Computed values

## sodium arsenide (NaAs) (P4/mmm, #123)
DFT (PBEsol) results
density: 4.113 g/cm³
mean distance to the nearest neighbour: 2.964 Å
lattice constant a: 2.964 Å
lattice constant c: 4.499 Å
mean distance from the As site to its 12 nearest neighbours: 3.038 Å

## aluminium antimonide (AlSb) (P-6m2, #187)
DFT (PBE) results
density: 5.379 g/cm³
mean distance to the nearest neighbour: 3.130 Å
lattice constant a: 3.254 Å
lattice constant c: 5.006 Å
mean distance from the Al site to its 12 nearest neighbours: 3.192 Å
expt.: AlSb (cubic, F-43m): density = 4.26 g/cm³ (298 K)

## kesterite copper magnesium tin sulfide
DFT (PBE) results
density: 3.902 g/cm³
mean distance to the nearest neighbour: 2.361 Å
lattice constant a: 5.513 Å
lattice constant c: 11.16 Å
mean distance from the Mg site to its 4 nearest neighbours: 2.464 Å

## intermetallic AlCu (P6₃/mmc, #194)
DFT (PBE) results
density: 4.815 g/cm³
mean distance to the nearest neighbour: 2.491 Å
lattice constant a: 3.834 Å
lattice constant c: 4.904 Å
mean distance from the Al site to its 6 nearest neighbours: 2.531 Å
expt.: AlCu (body-centered orthorhombic): density = 5.13 g/cm³

## vacancy-ordered double perovskite cesium tin(IV) bromide (Fm-3m, #225)
r2SCAN meta-GGA results
density: 4.336 g/cm³
mean distance to the nearest neighbour: 2.909 Å
lattice constant a: 10.98 Å
mean distance from the Cs site to its 12 nearest neighbours: 3.883 Å
expt.: a = 10.8 Å

## AlAuC₂O₆ (R-3, #148)
DFT-LDA results
density: 5.739 g/cm³
mean distance to the nearest neighbour: 1.462 Å
lattice constant a: 4.632 Å
lattice constant c: 16.07 Å
mean distance from the Au site to its 6 nearest neighbours: 2.455 Å

## cadmium(II) sulfide (CdS) (P6₃/mmc, #194)
DFT (PBE) results
density: 5.695 g/cm³
mean distance to the nearest neighbour: 2.762 Å
lattice constant a: 3.876 Å
lattice constant c: 6.475 Å
shortest distance from Cd to another atom: 2.762 Å
expt.: CdS (phase not stated): density = 4.82 g/cm³ (single crystal, hexagonal, class 6mm)

## ordered W₀.₅Mo₀.₅S₂ (P-6m2, #187)
PBE+D3(BJ) results
density: 6.509 g/cm³
mean distance to the nearest neighbour: 2.403 Å
lattice constant a: 3.151 Å
lattice constant c: 12.10 Å
mean distance from the Mo site to its 6 nearest neighbours: 2.399 Å

## L12 Pb₃La, (001) biaxial strain, ε = +1%
r2SCAN meta-GGA results
density: 10.36 g/cm³
mean distance to the nearest neighbour: 3.493 Å
shortest distance from La to its first shell of neighbours: 3.493 Å
longest distance from La to its first shell of neighbours: 3.534 Å
strain normal to the (001) plane: -1.371 %

## HfTaSe4 (C2/m)
PBE+D3(BJ) results
density: 8.334 g/cm³
mean distance to the nearest neighbour: 2.614 Å
lattice constant a: 13.65 Å
lattice constant b: 3.561 Å
lattice constant c: 6.200 Å
β of the conventional cell: 116.8 °

## magnesium strontium oxide (MgSrO₄) (I422, #97)
DFT (PBEsol) results
density: 4.242 g/cm³
mean distance to the nearest neighbour: 1.803 Å
lattice constant a: 4.750 Å
lattice constant c: 6.105 Å
mean distance from the Mg site to its 8 nearest neighbours: 2.457 Å

## intermetallic Mn₂PtNi (Pmmm, #47)
DFT (PBEsol) results
density: 11.37 g/cm³
mean distance to the nearest neighbour: 2.569 Å
lattice constant a: 2.854 Å
lattice constant b: 3.243 Å
lattice constant c: 5.736 Å
mean distance from the Mn site to its 12 nearest neighbours: 2.683 Å

## scandium chromium hydride (ScCrH₂) (Pmmm, #47)
DFT (PBEsol) results
density: 4.108 g/cm³
mean distance to the nearest neighbour: 1.812 Å
lattice constant a: 2.970 Å
lattice constant b: 3.177 Å
lattice constant c: 4.241 Å
mean distance from the Cr site to its 4 nearest neighbours: 1.757 Å

## BaSrHf2O6 (P4/mmm)
DFT-LDA results
density: 8.307 g/cm³
mean distance to the nearest neighbour: 2.198 Å
lattice constant a: 4.077 Å
lattice constant c: 8.153 Å
mean distance from the Hf site to its 6 nearest neighbours: 2.038 Å

## intermetallic YAg₄In (F-43m, #216)
DFT-LDA results
density: 9.384 g/cm³
mean distance to the nearest neighbour: 2.864 Å
lattice constant a: 7.661 Å
mean distance from the Ag site to its 6 nearest neighbours: 2.709 Å

## niobium molybdenum oxide (NbMo₃O₈) (Cmmm, #65)
DFT (PBEsol) results
density: 6.359 g/cm³
mean distance to the nearest neighbour: 1.981 Å
lattice constant a: 6.921 Å
lattice constant b: 6.926 Å
lattice constant c: 5.543 Å
mean distance from the Mo site to its 6 nearest neighbours: 2.003 Å

## NbSeTe (P63mc)
PBE+D3(BJ) results
density: 7.064 g/cm³
mean distance to the nearest neighbour: 2.658 Å
lattice constant a: 3.519 Å
lattice constant c: 13.13 Å
mean distance from the Nb site to its 6 nearest neighbours: 2.693 Å

## magnesium bismuth tin oxide (MgBi₂SnO₆) (R3, #146)
DFT-LDA results
density: 8.504 g/cm³
mean distance to the nearest neighbour: 2.088 Å
lattice constant a: 5.638 Å
lattice constant c: 13.98 Å
mean distance from the Sn site to its 6 nearest neighbours: 2.065 Å

## K2IrMoO6 (P4/mmm)
DFT (PBE) results
density: 6.255 g/cm³
mean distance to the nearest neighbour: 2.109 Å
lattice constant a: 3.962 Å
lattice constant c: 7.820 Å
mean distance from the Ir site to its 6 nearest neighbours: 1.992 Å

## niobium(IV) oxide (NbO₂) (Fm-3m, #225)
r2SCAN meta-GGA results
density: 6.752 g/cm³
mean distance to the nearest neighbour: 2.153 Å
lattice constant a: 4.972 Å
shortest distance from Nb to another atom: 2.153 Å
expt.: NbO2 (I41/a): density = 5.9 g/cm³ (X-ray)

## FeSr₂TeO₆ (I4/m, #87)
DFT (PBEsol) results
density: 5.963 g/cm³
mean distance to the nearest neighbour: 2.128 Å
lattice constant a: 5.596 Å
lattice constant c: 8.086 Å
mean distance from the Fe site to its 6 nearest neighbours: 2.016 Å

## Hf2ZrSnO8 (P-4m2)
DFT (PBEsol) results
density: 8.687 g/cm³
mean distance to the nearest neighbour: 2.051 Å
lattice constant a: 3.565 Å
lattice constant c: 10.45 Å
mean distance from the Sn site to its 4 nearest neighbours: 2.059 Å

## triiron tetrasulfide (Fe₃S₄) (Fd-3m, #227)
DFT (PBEsol) results
density: 4.946 g/cm³
mean distance to the nearest neighbour: 2.136 Å
lattice constant a: 9.262 Å
mean distance from the S site to its 4 nearest neighbours: 2.225 Å
expt.: Fe3S4 (greigite, Fd-3m): density = 4.079 g/cm³ (X-ray)

## CdNi2O4 (Fd-3m), -0.75% biaxial strain in the (110) plane
DFT (PBEsol) results
density: 6.511 g/cm³
mean distance to the nearest neighbour: 1.967 Å
shortest distance from O to its first shell of neighbours: 1.937 Å
longest distance from O to its first shell of neighbours: 2.134 Å
strain normal to the (110) plane: 0.977 %

## Al2PAs (R3m)
DFT (PBE) results
density: 2.997 g/cm³
mean distance to the nearest neighbour: 2.410 Å
lattice constant a: 3.971 Å
lattice constant c: 19.46 Å
mean distance from the Al site to its 4 nearest neighbours: 2.432 Å

## AgNbO3 (C2/c)
DFT (PBE) results
density: 4.795 g/cm³
mean distance to the nearest neighbour: 1.929 Å
lattice constant a: 10.94 Å
lattice constant b: 10.98 Å
lattice constant c: 6.569 Å
β of the conventional cell: 119.1 °
expt.: AgNbO3 (perovskite type): density = 6.782 g/cm³ (X-ray cell volume)

## barium aluminum hafnium oxide (BaAl₂HfO₆) (P4/mmm, #123)
r2SCAN meta-GGA results
density: 7.454 g/cm³
mean distance to the nearest neighbour: 1.990 Å
lattice constant a: 3.735 Å
lattice constant c: 7.439 Å
mean distance from the Ba site to its 12 nearest neighbours: 2.780 Å

## intermetallic K₅Sr₂Bi₃ (I4/mmm, #139)
DFT (PBE) results
density: 3.686 g/cm³
mean distance to the nearest neighbour: 3.629 Å
lattice constant a: 5.844 Å
lattice constant c: 26.33 Å
mean distance from the Bi site to its first shell of neighbours: 3.728 Å

## hexagonal trisodium phosphide
DFT (PBE) results
density: 1.761 g/cm³
mean distance to the nearest neighbour: 2.888 Å
lattice constant a: 4.963 Å
lattice constant c: 8.834 Å
mean distance from the P site to its 11 nearest neighbours: 3.077 Å
expt.: density = 1.74 g/cm³ (Na3As type, 298 K), a = 4.98, c = 8.8 Å (Na3As type)

## In2SeS (C2/m)
r2SCAN+D3(BJ) results
density: 5.048 g/cm³
mean distance to the nearest neighbour: 2.583 Å

## GeSi3C (C2/m)
DFT (PBE) results
density: 3.437 g/cm³
mean distance to the nearest neighbour: 2.060 Å
lattice constant a: 11.80 Å
lattice constant b: 3.553 Å
lattice constant c: 8.906 Å
β of the conventional cell: 119.0 °

## tin hafnium oxide (SnHfO₃) (Pm-3m, #221)
DFT (PBEsol) results
density: 8.288 g/cm³
mean distance to the nearest neighbour: 2.222 Å
lattice constant a: 4.105 Å
mean distance from the Hf site to its 6 nearest neighbours: 2.052 Å